compound & space group & case & method & remark & result \\
\hline
CaTe$_{3}$Y$_{2}$ & P-3m1 & neutral tellurium vacancy (next to 6 Y), 24-atom cell, μ$_{i}$ = μ$_{i}$(pure element) & r²SCAN & doubtful & E$_{f}$ 3.9 eV \\
La$_{4}$O$_{12}$Ti$_{3}$ & R-3 & molybdenum dopant on a titanium site (site 2 of 2), 1 of 6 replaced & r2SCAN+rVV10 & - & net spin magnetization integrated over the cell 2 μB \\
Ga$_{2}$In$_{5}$P$_{3}$Sb$_{4}$ & Cm & neutral indium interstitial, 42 atoms/cell & mBEEF & - & calculated electronic gap between occupied and empty levels 0.000 eV \\
ordered Co$_{3}$Al$_{3.5}$Ga$_{0.5}$ & Pm & - & r2SCAN+rVV10 & - & N(E) within ~0.4 eV of E$_{F}$ 0.662 states/eV per atom \\